When monoclinic zirconium disulfide (ZrS2) (P21/c) is calculated with PBE+D3(BJ), the shortest distance from Zr to another atom is 2.503 Å. We ran PBE+D3(BJ) on monoclinic zirconium diselenide (ZrSe2) (P21/c) and found that its shortest distance from Zr to another atom is 2.650 Å.